Calculated properties

r²SCAN+U predicts that FeSe4O10 [Pnc2] has a formation energy per atom of -0.87 eV per atom. r²SCAN+rVV10 gives PdSe8Cl2 [Pbca] a formation energy per atom of -0.23 eV per atom. r2SCAN predicts that Sr2PbTiO6 [P21/c] has a formation energy per atom of -2.66 eV per atom. r2SCAN gives V4AuInC2 [P-6m2] a formation energy per atom of -0.44 eV per atom.